First-principles data

Compound  Symmetry  System  Method  Volume [Å³/atom]
Mo6Al7  R-3m  +0.8% uniaxial strain along [11-20]  SevenNet-0 (machine-learned potential)  15.3
TaSbO5  Pm  +3.6% uniaxial strain along [010]  DFT (PBEsol)  14.6
ScRuP  P-62m  -2% biaxial strain in the (0001) plane  PET-OMAD-S (machine-learned potential)  14.2
Ti3AlN  Pm-3m  +0.75% biaxial strain in the (001) plane  DFT (PBE)  14.2